Simulation summary

## ZrAl (space group P4/mmm)
DFT-PBEsol results
ρ_calc: 5.221 g cm⁻³
nearest-neighbor distance averaged over all atoms: 2.970 Å
average distance from Zr to its 12 nearest neighbors: 2.985 Å
average distance from Al to its 12 nearest neighbors: 2.985 Å
experiment: ZrAl (Cmcm): density = 5.022 g/cm³ (X-ray density)

## Ga3Al3AsP5 (space group Cm)
DFT-PBEsol results
ρ_calc: 3.478 g cm⁻³
nearest-neighbor distance averaged over all atoms: 2.367 Å
lattice parameter a: 16.90 Å
b: 3.885 Å
cell length c: 7.768 Å
lattice angle β of the conventional cell: 103.3 deg

## Cd2ZnHgSSe3 (space group Pm)
DFT-PBEsol results
ρ_calc: 6.077 g cm⁻³
nearest-neighbor distance averaged over all atoms: 2.489 Å
lattice parameter a: 6.824 Å
b: 4.178 Å
cell length c: 7.283 Å
lattice angle β of the conventional cell: 90.07 deg

## Na3LiNb4O12 (space group R3)
DFT-PBE results
ρ_calc: 4.142 g cm⁻³
nearest-neighbor distance averaged over all atoms: 1.984 Å
lattice parameter a: 5.353 Å
cell length c: 31.00 Å
average distance from Li to its 6 nearest neighbors: 2.305 Å
average distance from Na to its 6 nearest neighbors: 2.423 Å

## SrCaScVO6 (space group I-4)
DFT-PBEsol results
ρ_calc: 4.537 g cm⁻³
nearest-neighbor distance averaged over all atoms: 2.016 Å
lattice parameter a: 5.441 Å
cell length c: 7.900 Å
average distance from Sr to its 12 nearest neighbors: 2.762 Å
average distance from Ca to its 12 nearest neighbors: 2.753 Å

## Os3RuP8 (space group C2/m)
DFT-PBEsol results
ρ_calc: 8.781 g cm⁻³
nearest-neighbor distance averaged over all atoms: 2.274 Å
lattice parameter a: 10.19 Å
b: 5.799 Å
cell length c: 5.884 Å
lattice angle β of the conventional cell: 90.03 deg

## SnGeCSi9 (space group Cm)
DFT-r2SCAN results
ρ_calc: 3.230 g cm⁻³
nearest-neighbor distance averaged over all atoms: 2.240 Å
lattice parameter a: 16.67 Å
b: 3.787 Å
cell length c: 7.637 Å
lattice angle β of the conventional cell: 103.4 deg

## K4IBr2Cl (space group I4/mmm)
DFT-PBEsol results
ρ_calc: 3.149 g cm⁻³
nearest-neighbor distance averaged over all atoms: 3.447 Å
lattice parameter a: 7.969 Å
cell length c: 7.947 Å
average distance from Br to its 8 nearest neighbors: 3.447 Å
average distance from I to its 8 nearest neighbors: 3.447 Å

## In3AlGaN2As3 (space group Cm)
DFT-PBE results
ρ_calc: 5.545 g cm⁻³
nearest-neighbor distance averaged over all atoms: 2.213 Å
lattice parameter a: 20.29 Å
b: 3.886 Å
cell length c: 5.465 Å
lattice angle β of the conventional cell: 105.3 deg

## MgZnGe2O6 (space group Cm)
DFT-PBEsol results
ρ_calc: 5.078 g cm⁻³
nearest-neighbor distance averaged over all atoms: 1.835 Å
lattice parameter a: 11.97 Å
b: 2.985 Å
cell length c: 6.336 Å
lattice angle β of the conventional cell: 107.1 deg

## Na12Zn2SeS7 (space group P3m1)
DFT-r2SCAN results
ρ_calc: 2.488 g cm⁻³
nearest-neighbor distance averaged over all atoms: 2.600 Å
lattice parameter a: 8.902 Å
cell length c: 6.905 Å
mean shortest distance from Se to any other atom: 2.492 Å
mean shortest distance from S to any other atom: 2.357 Å

## LiCd3 (space group Pm-3m)
DFT-PBE results
ρ_calc: 6.878 g cm⁻³
lattice parameter a: 4.364 Å
average distance from Cd to its 12 nearest neighbors: 3.086 Å